compound & space group & case & functional & result \\
\hline
PbPd5Re & P4/mmm, No. 123 & - & GGA-PBEsol & volume 16.9 Å^3/atom \\
In3CuAs2Se2 & P-4m2, No. 115 & - & PET-MAD-S 1.6 (machine-learned potential) & polycrystalline shear modulus in the Voigt-Reuss-Hill approximation 24.33 GPa; polycrystalline Young's modulus (Hill) 63.89 GPa; elastic modulus C11 97.04 GPa; elastic modulus C12 28.13 GPa; elastic modulus C13 46.84 GPa; elastic modulus C33 74.27 GPa \\
Cu2CoHfSe4 & I-42m & - & vdW-DF-cx & density of states within about 0.2 eV of the Fermi energy 0.346 states/eV per atom; spin polarization ratio near the Fermi energy -96.19 %; maximum atom-resolved spin moment 2.102 μB \\
Sc5HfN5 & C2/m & at 3 GPa & MACE-MPA-0 (machine-learned potential) & volume 12.4 Å^3/atom \\
Kr & Im-3m, No. 229 & - & rVV10 & volume 42.7 Å^3/atom \\
ordered MoS0.5Se1.5 & Pmn21, No. 31 & - & r2SCAN+rVV10 & calculated density 6.192 g/cm³; nearest-neighbor distance averaged over all atoms 2.480 Å; unit-cell parameter a 3.261 Å; b 5.918 Å; unit cell dimension c 12.81 Å; mean Mo-site bond distance (CN = 6) 2.535 Å \\
TiSiO4 & Pmmm, No. 47 & - & GGA-PBEsol & volume 9.2 Å^3/atom \\
Ba2PtPdPb4 & Amm2 & - & r²SCAN & volume 28.9 Å^3/atom \\